Simulation summary

* TaBiC₂ (P3m1): DFT-PBE ΔEf 0.69 eV atom⁻¹
* Pb2SnSeTe2 (Cm), -0.75% biaxial strain in the (100) plane: MACE-MPA-0 (machine-learned potential) mean atomic volume 32.7 Å³/atom
* Hg₃AsSe₄I, two-dimensional crystal, +1% biaxial strain in its plane: HSE06@PBE theoretical lowest direct band-gap energy E_dir 2.698 eV
* MoTiSi₄ (Amm2): DFT-PBE lattice parameter along the a axis 3.564 Å, b-axis length 3.485 Å, unit-cell edge length c 13.81 Å, crystal density 4.959 g cm⁻³, mean NN distance 2.499 Å, distance from molybdenum to the closest atom in its first coordination shell 2.607 Å
* Na6O2BrI (P4/mmm): DFT-PBE wavenumber of the lowest-lying optical phonon at the Brillouin zone centre (negative if imaginary) 59.93 cm^-1
* BiAlPd₂Fe₄ (R3m): DFT-PBE magnetic moment 1.30 μB per atom
* ilmenite-type zinc metastannate (R3̄): DFT-PBEsol crystal density 6.734 g cm⁻³, mean NN distance 2.031 Å, lattice parameter along the a axis 5.313 Å, unit-cell edge length c 14.04 Å, average Zn-site bond length (6 nearest neighbors) 2.158 Å; vs experiment: a = 5.284, c = 14.091 Å (ilmenite, powder X-ray diffraction)
* ZnMgO₂ (P3m1): BLYP bulk modulus B 115 GPa
* YGdAs₂ (R3̄m): DFT-PBE D(E) averaged from about 0.2 eV below to about 0.2 eV above EF 0.105 states/eV per atom, degree of spin polarisation around EF 22.55 %, largest local spin magnetic moment μ_spin 6.784 Bohr magnetons
* Sn₁₁Ag₃Ni₄ (Amm2): DFT-PBE magnetic moment 0.00 μB per atom
* Hf₂NS (P4/mmm): DFT-PBE lattice parameter along the a axis 3.454 Å, unit-cell edge length c 4.898 Å, crystal density 11.46 g cm⁻³, mean NN distance 2.442 Å
* In₂Ni₃ (R3̄m): DFT-PBE mean atomic volume 15.6 Å³/atom